{"compound": "bare W(110)", "system": "reaction [C2H3O2]* + Hf(NEtMe)4 → NEtMe* + [C2H3O2]Hf(NEtMe)3* (Hf(NEtMe)4 = tetrakis(ethylmethylamido)hafnium) at a full inhibitor layer of acetic acid (bound by AcOH → C2H3O2* + ½ H2; 7.4 per nm²), less one molecule per cell,, 1.48 nm² cell, gas at 10 Pa", "method": "transition-state theory on r2SCAN+rVV10", "remark": "not checked against measurements; from a constrained structure, not a true saddle; the final products' energy is unknown; with estimated vibrations", "log10 of the net turnover frequency in s⁻¹ at 150 °C, neglecting competing reactions": -48.6, "log10 of the net turnover frequency in s⁻¹ at 250 °C, neglecting competing reactions": -40.7, "log10 of the net turnover frequency in s⁻¹ at 350 °C, neglecting competing reactions": -35.3}
{"compound": "Cu2O(100) slab with 5.6 bridge-bonded OH per nm² (native Cu oxide model)", "system": "reaction O-H* + Ru(C6H6)(chd) → O-Ru(chd)(C6H6·H)* (Ru(C6H6)(chd) = (benzene)(1,3-cyclohexadiene)ruthenium), 1.43 nm² surface unit cell, gas-phase pressure of 10 Pa", "method": "transition-state theory on optB88-vdW//r2SCAN+rVV10", "remark": "r2SCAN+rVV10 missed its lab check on sticking probabilities; a lower path may exist; the product can fall back, so it assumes a further step that takes 1 s; with estimated vibrations", "log10 of the net turnover frequency in s⁻¹ at 150 °C, neglecting competing reactions": -15.9, "log10 of the net turnover frequency in s⁻¹ at 250 °C, neglecting competing reactions": -15.5, "log10 of the net turnover frequency in s⁻¹ at 350 °C, neglecting competing reactions": -15.1, "log10 of the net turnover frequency in s⁻¹ at 450 °C, neglecting competing reactions": -14.8}
{"compound": "a-HfO2 slab with 6.7 surface OH per nm²", "system": "reaction O-H* + Ru(tmm)(CO)3 → O-Ru(CO)3(tmm·H)* (Ru(tmm)(CO)3 = tricarbonyl(trimethylenemethane)ruthenium) at a full inhibitor layer of (dimethylamino)trimethylsilane (bound by SiMe3(NMe2) + H* → SiC3H9* + C2H7N; 2.5 per nm²), 1.19 nm² surface unit cell, gas-phase pressure of 10 Pa", "method": "transition-state theory on r2SCAN+rVV10", "remark": "not checked against measurements; from a constrained structure, not a true saddle; one patch of a glass that a learned potential made; the product can fall back, so it assumes a further step that takes 1 s; with estimated vibrations", "log10 of the net turnover frequency in s⁻¹ at 150 °C, neglecting competing reactions": -21.2, "log10 of the net turnover frequency in s⁻¹ at 250 °C, neglecting competing reactions": -19.9, "log10 of the net turnover frequency in s⁻¹ at 350 °C, neglecting competing reactions": -19.0}
{"compound": "a-SiO2 slab with 4.1 surface OH per nm²", "system": "reaction O-H* + CoCp2 → O-Co(C5H5)* + CpH (CoCp2 = bis(cyclopentadienyl)cobalt) at a full inhibitor layer of acetic acid (bound by AcOH + OH* → C2H3O2* + H2O; 3.4 per nm²), 1.45 nm² surface unit cell, gas-phase pressure of 10 Pa", "method": "transition-state theory on r2SCAN+rVV10", "remark": "not checked against measurements; an unconfirmed saddle; one patch of a glass that a learned potential made; the slab has a lower form; with estimated vibrations", "log10 of the net turnover frequency in s⁻¹ at 150 °C, neglecting competing reactions": -13.0, "log10 of the net turnover frequency in s⁻¹ at 250 °C, neglecting competing reactions": -10.8, "log10 of the net turnover frequency in s⁻¹ at 350 °C, neglecting competing reactions": -9.2}
{"compound": "H-terminated Si(100)-(2×1), one H per surface dimer atom", "system": "reaction Si-H* + Si3H8 → Si-SiH2(SiH3)* + SiH4, 1.18 nm² surface unit cell, gas-phase pressure of 10 Pa", "method": "transition-state theory on ωB97M-V//r2SCAN+rVV10", "remark": "r2SCAN+rVV10 missed its lab check on sticking probabilities; with estimated vibrations", "log10 of the net turnover frequency in s⁻¹ at 150 °C, neglecting competing reactions": -24.8, "log10 of the net turnover frequency in s⁻¹ at 250 °C, neglecting competing reactions": -20.3, "log10 of the net turnover frequency in s⁻¹ at 350 °C, neglecting competing reactions": -17.1, "log10 of the net turnover frequency in s⁻¹ at 450 °C, neglecting competing reactions": -14.9}
{"compound": "amorphous Si3N4 with surface densities of 4.3 NH2 and 4.3 NH per nm²", "system": "reaction [C2H3O2]* + MoO2Br2 → Br* + [C2H3O2]MoO2Br at a full inhibitor layer of acetic acid (bound by AcOH + NH2* → C2H3O2* + NH3; 4.3 per nm²), less one molecule per cell,, 1.16 nm² surface unit cell, gas-phase pressure of 10 Pa", "method": "transition-state theory on HSE06-D3(BJ)//r2SCAN+rVV10", "remark": "not checked against measurements; from a constrained structure, not a true saddle; its edge-sharing tetrahedra may be unusually reactive; one patch of a glass that a learned potential made; the slab has a lower form; with estimated vibrations", "log10 of the net turnover frequency in s⁻¹ at 250 °C, neglecting competing reactions": -7.9, "log10 of the net turnover frequency in s⁻¹ at 400 °C, neglecting competing reactions": -5.8, "log10 of the net turnover frequency in s⁻¹ at 550 °C, neglecting competing reactions": -4.8}
{"compound": "bare Cu(111)", "system": "reaction Hf(NMe2)4 → Hf(NMe2)3* + NMe2* (Hf(NMe2)4 = tetrakis(dimethylamido)hafnium) at a full inhibitor layer of pyridine (bound by pyridine → C5H4N* + ½ H2; 4.7 per nm²), 1.48 nm² cell, gas at 10 Pa", "method": "transition-state theory on rev-vdW-DF2//r2SCAN+rVV10", "remark": "not checked against measurements; from a constrained structure, not a true saddle; the final products' energy is unknown; the inhibitors move aside, over an unknown barrier; with estimated vibrations", "log10 of the net turnover frequency in s⁻¹ at 150 °C, neglecting competing reactions": -52.2, "log10 of the net turnover frequency in s⁻¹ at 250 °C, neglecting competing reactions": -43.3, "log10 of the net turnover frequency in s⁻¹ at 350 °C, neglecting competing reactions": -37.2}
{"compound": "Ru (0001), bare", "system": "reaction C4H7O* + H2O → butanal + OH* at a full inhibitor layer of butanal (bound by butanal → C4H7O* + ½ H2; 3.8 per nm²), 1.57 nm² surface unit cell, gas-phase pressure of 10 Pa", "method": "transition-state theory on optB88-vdW//r2SCAN+rVV10", "remark": "r2SCAN+rVV10 missed its lab check on layers' densities and losses; includes a rearrangement of the surface; the loss may only thin the layer", "log10 of the net turnover frequency in s⁻¹ at 150 °C, neglecting competing reactions": -1.5, "log10 of the net turnover frequency in s⁻¹ at 250 °C, neglecting competing reactions": -1.1, "log10 of the net turnover frequency in s⁻¹ at 350 °C, neglecting competing reactions": -0.9, "log10 of the net turnover frequency in s⁻¹ at 450 °C, neglecting competing reactions": -0.7}